Computed values

The reaction O-H* + butanal → O-(butanal·H)* on methylated a-SiO2 slab modeling SiOCH, bearing 2.8 Si-CH3 groups and 1.4 OH groups per nm² (1.45 nm² cell) was studied in r²SCAN+rVV10 (remark: one patch of a glass that a learned potential made; the slab may have a lower form), where its q_B(reacting H, TS) from Bader charge analysis equals 0.66 e and its q_B(reacting C, TS) from Bader charge analysis equals 0.86 e.
Within r²SCAN on r²SCAN+rVV10 geometries, the reaction Si-C + H2 → Si-H + H-C of one molecule with one Si-C bond in amorphous SiBCN with 8% H (modelled as Si28B24N54C8H10) (at one 1.96 Å bond picked as typical, with the attacked Si bonded to 3 N and 1 C, and the leaving C to 1 B and 3 Si at angles of 80°, 108° and 134° to the bond) (remark: barely checked against measurements; the glass is a bond-switching model; other bonds change too; this glass's gap and easiest reactions may be those of defects; probably about 0.2 eV too low, to judge by coupled cluster on molecules) is found to have a TS energy (relative to the isolated molecule and bare glass) of 2.86 eV and an E_TS − E(lowest state of the molecule beside the bond) of 0.19 eV.